| Crystal | System | Method | Remark | Log10 of the reverse rate constant in s⁻¹ (400 °C) |
|---|---|---|---|---|
| bare W(110) | reaction WF6 → WF5* + F* at a full inhibitor layer of acetic acid (bound by AcOH → C2H3O2* + ½ H2; 7.4 per nm²), less one molecule per cell,, 1.48 nm² cell, gas at 10 Pa | transition-state theory on r2SCAN+rVV10 | not checked against measurements; from a constrained structure, not a true saddle; the inhibitors move aside, over an unknown barrier; with estimated vibrations | 4.0 |